Computed values

According to r²SCAN+rVV10, a free-standing (101) film of 8 cation layers cut from polar orthorhombic (Pca21) HfO2 (polar axis c, with 2 H2O taken up on each face and 1 × (H⁺ taken off on the positive face and H⁺ added on the negative face) per 36 Å² cell) (remark: not checked against measurements; sensitive to the arrangement of H) has a difference in vacuum energy level, positively poled face minus negatively poled face of 1.46 eV and a shift in bulk-based ionization potential from the bare-slab value (averaged over both surfaces) of -0.57 eV.

At the r²SCAN+rVV10 level, a freestanding (001)-oriented ZrO$_{2}$ thin film 2 cation layers thick, cut from the ferroelectric orthorhombic Pca2_1 phase (polar axis along c, uptake of 2 H$_{2}$O per face per 27 Å² cell, face polarity as cut) (remark: not checked against measurements; the film left that phase as it relaxed, and what it became depends on the search; sensitive to the arrangement of H) shows a difference in vacuum energy level, positively poled face minus negatively poled face of 0.00 eV.

At the r²SCAN on r²SCAN+rVV10 geometries level, a freestanding (111)-oriented Hf$_{0.5}$Zr$_{0.5}$O$_{2}$ thin film 2 cation layers thick, cut from the ferroelectric orthorhombic Pca2_1 phase (P ∥ c, alternating Hf/Zr planes, 4 H$_{2}$O(ads) per face and 1 H⁺ moved (P+ face → P− face) per 45 Å²) (remark: not checked against measurements; some molecules are loosely bound and turn easily; sensitive to the arrangement of H) shows a difference in vacuum energy level, positively poled face minus negatively poled face of 1.02 eV.